## SnGeSi₄O₁₂ (C222, No. 21)
HSEsol results
remark: doubtful: it includes the strain energy of another functional's geometry
GeSi₂O₆–SnSi₂O₆ mixing energy (C222 endmembers as reference): 4.394 meV atom⁻¹